Calculated properties

With rev-vdW-DF2, we obtain for the band of the O-H stretch of hydrogen-bonded OH bonded to Si (the higher in wavenumber of 2 such; one mode per cell) at the reacting site after the step Ru(chd)(CO)3 → Ru(chd)(CO)2* + CO (chd = 1,3-cyclohexadiene) on α-cristobalite SiO2(101) slab bearing 4.9 single silanols (≡Si-OH) per square nanometer of surface (1.6 nm² surface cell) (remark: such values missed their lab check in r2SCAN+rVV10; the product may have lower forms) a harmonic normal-mode frequency of 3620 cm^-1.